Task: estimate the r2SCAN with HSE06 band edges result for a LaPd<sub>5</sub>/3C-SiC(110) Schottky junction (remark: this method failed its lab check).
Answer: n-type Schottky barrier 0.51 eV and p-type Schottky barrier 1.71 eV

Task: estimate the r2SCAN with HSE06 band edges result for a Sc<sub>5</sub>Si<sub>3</sub>/Si(111) Schottky junction, with In segregated at the interface (remark: this method failed its lab check).
Answer: n-type Schottky barrier 0.23 eV and p-type Schottky barrier 0.89 eV

Q: What does r2SCAN with HSE06 band edges give for Pd2B on N-terminated diamond(001) (remark: this method failed its lab check)?
A: The n-type Schottky barrier is 3.39 eV and the p-type Schottky barrier is 1.90 eV.

Task: estimate the r2SCAN+rVV10 with HSE06 band edges result for Re(0001)/monolayer PdSe<sub>2</sub> (remark: the sheet didn't stay whole; this method failed a lab check: a barrier's change between two contacts, against spectra).
Answer: n-type Schottky barrier 1.306 eV and p-type Schottky barrier 0.939 eV

Q: What does r2SCAN with HSE06 band edges give for a NiBi<sub>2</sub>/ZnO(000-1) Schottky junction (remark: this method failed its lab check)?
A: The n-type Schottky barrier is 0.96 eV and the p-type Schottky barrier is 1.54 eV.

Task: estimate the r2SCAN with HSE06 band edges result for a Mo<sub>2</sub>C/GaN(000-1) Schottky junction (remark: this method failed its lab check).
Answer: n-type Schottky barrier 1.17 eV and p-type Schottky barrier 1.98 eV

Q: What does r2SCAN+rVV10 with HSE06 band edges give for rhombohedral CaUO<sub>4</sub>(01-12) with a NaTl-type LiGa(111) overlayer (remark: this method failed a lab check: a barrier's change between two metals on one substrate)?
A: The n-type Schottky barrier is 0.47 eV and the p-type Schottky barrier is 3.11 eV.

Q: What does r2SCAN+rVV10 with HSE06 band edges give for P63/m Ti3Se4(11-20) on P-3m1 TiS2(0001) (remark: this method failed a lab check: a barrier's change between two metals on one substrate)?
A: The n-type Schottky barrier is 0.25 eV and the p-type Schottky barrier is 0.37 eV.

Q: What does r2SCAN with HSE06 band edges give for a TaNi<sub>3</sub>/AlN(0001) Schottky junction (remark: this method failed its lab check)?
A: The n-type Schottky barrier is 2.92 eV and the p-type Schottky barrier is 2.69 eV.

Task: estimate the r2SCAN with HSE06 band edges result for a Hf<sub>3</sub>Si<sub>2</sub>/Si(111) Schottky junction, with As segregated at the interface (remark: this method failed its lab check).
Answer: n-type Schottky barrier 0.28 eV and p-type Schottky barrier 0.84 eV

Q: What does r2SCAN with HSE06 band edges give for YSi on Si(001), with segregated B (remark: this method failed its lab check)?
A: The n-type Schottky barrier is 0.57 eV and the p-type Schottky barrier is 0.55 eV.

Q: What does r2SCAN with HSE06 band edges give for a CuSe<sub>2</sub>/β-Ga<sub>2</sub>O<sub>3</sub>(001) Schottky junction (remark: this method failed its lab check)?
A: The n-type Schottky barrier is 1.24 eV and the p-type Schottky barrier is 2.94 eV.

Task: estimate the r2SCAN+rVV10 with HSE06 band edges result for trigonal CaI<sub>2</sub>(0001) with a cubic TiN(100) overlayer (remark: this method failed a lab check: a barrier's change between two metals on one substrate).
Answer: n-type Schottky barrier 0.40 eV and p-type Schottky barrier 3.87 eV

Q: What does r2SCAN with HSE06 band edges give for an IrGe/α-Ga<sub>2</sub>O<sub>3</sub>(11-20) Schottky junction (remark: this method failed its lab check)?
A: The n-type Schottky barrier is 1.59 eV and the p-type Schottky barrier is 3.04 eV.

Q: What does r2SCAN+rVV10 with HSE06 band edges give for trigonal CaI<sub>2</sub>(0001) with a fcc Co(111) overlayer (remark: this method failed a lab check: a barrier's change between two metals on one substrate)?
A: The n-type Schottky barrier is 0.88 eV and the p-type Schottky barrier is 3.39 eV.

Task: estimate the r2SCAN+rVV10 with HSE06 band edges result for rhombohedral AlF<sub>3</sub>(0001) with a L12 NbIr<sub>3</sub>(111) overlayer (remark: this method failed a lab check: a barrier's change between two metals on one substrate).
Answer: n-type Schottky barrier 3.78 eV and p-type Schottky barrier 6.97 eV